DFT results

| crystal | space group | method | cell volume per atom [Å³ per atom] |
|---|---|---|---|
| strontium hafnate (SrHfO3) | Cmcm | PET-MAD-S 1.6+D3(BJ) (machine-learned potential) | 13.6 |